tetragonal Sr5O4(101) slab (I4/m), 8.8 Å thick / HISS+SOC (remark: doubtful: it includes the strain energy of another functional's geometry) / specific surface energy: 0.63 J/m2
tetragonal PdNb4Ta5(110) slab (P4/mmm), 9.3 Å thick / r2SCAN+SOC / specific surface energy: 2.36 J/m2
tetragonal Pd3Sc2Mg(110) slab (P4/mmm), 9.3 Å thick / DFT-r2SCAN / specific surface energy: 1.25 J/m2
MgYSc4 (P4/mmm), (110) surface, 9.4 Å film / DFT-r2SCAN / specific surface energy: 1.11 J/m2
orthorhombic Hg3S2Se(010) slab (Cmc21), 7.3 Å thick / DFT-PBEsol / specific surface energy: 0.19 J/m2
CoAu8 (I4/mmm), (100) surface, 4.3 Å film / DFT-r2SCAN (remark: not the ground state; doubtful: the reference from which the result counts may be unsound) / specific surface energy: 1.12 J/m2
TaNb2W8 (C2/m), (001) surface, 6.9 Å film / N12 (remark: doubtful: it includes the strain energy of another functional's geometry) / specific surface energy: 3.76 J/m2
hexagonal In3Au2PtY3(10-10) slab (P-62m), 6.6 Å thick / r2SCAN+SOC (remark: doubtful: it includes the strain energy of another functional's geometry) / specific surface energy: 1.43 J/m2
Cu2CdSiS2Te2 (Fmm2), (110) surface, 11.5 Å film / PET-OMat-S (machine-learned potential) / specific surface energy: 0.29 J/m2
hexagonal GaCrNbC(11-20) slab (P63mc), 6.0 Å thick / DFT-HSE06 (remark: doubtful: it includes the strain energy of another functional's geometry) / specific surface energy: 2.50 J/m2
hexagonal Sc2PBi(11-20) slab (P63/mmc), 9.4 Å thick / DFT-HSE06 (remark: doubtful: it includes the strain energy of another functional's geometry) / specific surface energy: 1.16 J/m2
tetragonal AgMgBa(100) slab (I4/mmm), 4.7 Å thick / N12 / specific surface energy: 0.56 J/m2